Simulation summary

r2SCAN+U+rVV10 gives TlFeMo2O8 in P-3 an area-weighted mean surface energy from the Wulff construction of 0.44 J m⁻², a flatness of the Wulff construction of 1.882, an elongation of the equilibrium crystal shape of 1, a sphericity of the Wulff shape of 0.86 and a formation energy at a particle size of 5 nm of -1.698 eV/atom.

r2SCAN meta-GGA predicts that Zr2SnC MAX phase in P63/mmc has an area-weighted mean surface energy from the Wulff construction of 1.75 J m⁻², a proportion of the equilibrium particle surface occupied by the dominant facet type of 42 %, a flatness of the Wulff construction of 1, an elongation of the equilibrium crystal shape of 1.25, a sphericity of the Wulff shape of 0.94 and a formation energy at a particle size of 5 nm of -0.627 eV/atom.

r2SCAN+D4 gives Nb2IrS7 in C2/m an area-weighted mean surface energy from the Wulff construction of 0.48 J m⁻², a proportion of the equilibrium particle surface occupied by the dominant facet type of 31 %, a flatness of the Wulff construction of 2.05, an elongation of the equilibrium crystal shape of 1.66, a sphericity of the Wulff shape of 0.78 and a formation energy at a particle size of 5 nm of -0.825 eV/atom.

r2SCAN meta-GGA gives Sr2La2CoFeO8 in Cmmm an area-weighted mean surface energy from the Wulff construction of 1.09 J m⁻², a proportion of the equilibrium particle surface occupied by the dominant facet type of 34 %, a flatness of the Wulff construction of 1.21, an elongation of the equilibrium crystal shape of 1.06, a sphericity of the Wulff shape of 0.90 and a formation energy at a particle size of 5 nm of -2.673 eV/atom.

r2SCAN meta-GGA predicts that SrB4O7 (strontium tetraborate) in Pmn2_1 has an area-weighted mean surface energy from the Wulff construction of 1.10 J m⁻² and an elongation of the equilibrium crystal shape of 1.21.

r2SCAN meta-GGA gives Zr8C4N3 in R-3m an area-weighted mean surface energy from the Wulff construction of 1.74 J m⁻², a proportion of the equilibrium particle surface occupied by the dominant facet type of 98 %, a flatness of the Wulff construction of 1.01, an elongation of the equilibrium crystal shape of 1, a sphericity of the Wulff shape of 0.81 and a formation energy at a particle size of 5 nm of -1.168 eV/atom.

r2SCAN meta-GGA gives Sc5Hf5Ge6 in Amm2 an area-weighted mean surface energy from the Wulff construction of 1.70 J m⁻², a flatness of the Wulff construction of 1.06, an elongation of the equilibrium crystal shape of 1.04, a sphericity of the Wulff shape of 0.95 and a formation energy at a particle size of 5 nm of -0.538 eV/atom.

r2SCAN+rVV10 gives Ti2VIn in P4/mmm (face: (1 0 2)) an area-weighted mean surface energy from the Wulff construction of 2.04 J m⁻², a proportion of the equilibrium particle surface occupied by the dominant facet type of 29.8 %, a flatness of the Wulff construction of 1.08, an elongation of the equilibrium crystal shape of 1, a sphericity of the Wulff shape of 0.95 and a formation energy at a particle size of 5 nm of 0.079 eV/atom.

r2SCAN+rVV10 predicts that Rb2Bi3 in Immm has an area-weighted mean surface energy from the Wulff construction of 0.27 J m⁻², a proportion of the equilibrium particle surface occupied by the dominant facet type of 58 %, a flatness of the Wulff construction of 1.091, an elongation of the equilibrium crystal shape of 1.02, a sphericity of the Wulff shape of 0.92 and a formation energy at a particle size of 5 nm of -0.279 eV/atom.

r2SCAN+rVV10 gives tsumoite (bismuth monotelluride) an area-weighted mean surface energy from the Wulff construction of 0.30 J m⁻², a proportion of the equilibrium particle surface occupied by the dominant facet type of 57 %, a flatness of the Wulff construction of 2.88, an elongation of the equilibrium crystal shape of 1, a sphericity of the Wulff shape of 0.76 and a formation energy at a particle size of 5 nm of -0.123 eV/atom.

r2SCAN meta-GGA predicts that MnIrO4 in Cmmm has an area-weighted mean surface energy from the Wulff construction of 1.51 J m⁻², a proportion of the equilibrium particle surface occupied by the dominant facet type of 38 %, a flatness of the Wulff construction of 1.5, an elongation of the equilibrium crystal shape of 1.09, a sphericity of the Wulff shape of 0.89 and a formation energy at a particle size of 5 nm of -1.316 eV/atom.

GGA-PBEsol predicts that TaGe2 in P6222 has an area-weighted mean surface energy from the Wulff construction of 1.68 J m⁻², a proportion of the equilibrium particle surface occupied by the dominant facet type of 43.7 %, a flatness of the Wulff construction of 1, an elongation of the equilibrium crystal shape of 1.12, a sphericity of the Wulff shape of 0.96 and a formation energy at a particle size of 5 nm of -0.115 eV/atom.

GGA-PBEsol predicts that Zr3C2 in R-3m has an area-weighted mean surface energy from the Wulff construction of 1.92 J m⁻², a proportion of the equilibrium particle surface occupied by the dominant facet type of 39 %, a flatness of the Wulff construction of 1.454, an elongation of the equilibrium crystal shape of 1, a sphericity of the Wulff shape of 0.87 and a formation energy at a particle size of 5 nm of -0.538 eV/atom.

r2SCAN meta-GGA gives HfTaN in P3m1 an area-weighted mean surface energy from the Wulff construction of 2.30 J m⁻², a proportion of the equilibrium particle surface occupied by the dominant facet type of 72 %, a flatness of the Wulff construction of 1, an elongation of the equilibrium crystal shape of 1.16, a sphericity of the Wulff shape of 0.88 and a formation energy at a particle size of 5 nm of -0.925 eV/atom.